Simulation summary

GGA-PBEsol run on LaSF (P6₃/mmc, hexagonal) finished: lattice constant a = 4.131 Å, c-axis length = 7.666 Å, crystal density = 5.567 g/cc, average nearest-neighbor distance = 2.610 Å [observed: LaSF (tetragonal PbFCl type, P4/nmm): density 5.581 g/cm³ (X-ray density)]
r²SCAN run on TiW2CrN4 (P3m1), -1.2% biaxial strain in the (0001) plane finished: lattice constant a = 2.804 Å, c-axis length = 22.17 Å, crystal density = 11.52 g/cc, average nearest-neighbor distance = 2.112 Å, shortest bond length from Cr to its first coordination sphere = 2.021 Å, maximum distance from Cr to its first-shell neighbors = 2.109 Å
HSE06+D3 run on C₆H₆IP (P2₁/m, monoclinic), at 1 GPa finished: lattice constant a = 7.388 Å, b-axis length = 6.659 Å, c-axis length = 7.099 Å, crystal density = 2.247 g/cc, average nearest-neighbor distance = 1.246 Å, shortest bond length from P to its first coordination sphere = 1.713 Å
HSE06 run on In₄Al₂P₅As (P3m1, trigonal), +1.6% biaxial strain in the (0001) plane finished: lattice constant a = 4.155 Å, c-axis length = 19.93 Å, crystal density = 4.140 g/cc, average nearest-neighbor distance = 2.490 Å, shortest bond length from In to its first coordination sphere = 2.545 Å, maximum distance from In to its first-shell neighbors = 2.589 Å